Simulation summary

When Mg_6 cluster supported on a MoTe₂ monolayer (most favorable adsorption geometry found, cluster unreacted with the surface) is calculated with r2SCAN+rVV10 (remark: this method missed its lab check), the binding energy per atom against isolated adatoms (positive if bound) is 0.49 eV, the energy to detach one atom as an isolated adatom is 0.61 eV, the energy per atom relative to the bulk metal is 0.98 eV, the binding energy per atom against free atoms (positive if bound) is 0.84 eV, the energy to split into adsorbed clusters of 4 and 2 atoms is 0.97 eV and the energy to split into adsorbed clusters of 3 and 3 atoms is 0.73 eV. When the antipolar Pbca phase of Hf₀.₅Zr₀.₅O₂ with Y and Ta substituted on 6.25% and 6.25% of the cation sites, respectively (polar-phase (001) in-plane lattice, ε∥ = +2%, this phase in its lowest-energy epitaxial orientation, single quasirandom Hf₁₄Zr₁₄Y₂Ta₂O₆₄ supercell) is calculated with r2SCAN+rVV10, the mean Bader charge of Y is 2.25 e, the mean Bader charge of Hf is 2.73 e, the mean Bader charge of Zr is 2.69 e, the mean Bader charge of Ta is 3.04 e and the mean Bader charge of O is -1.35 e.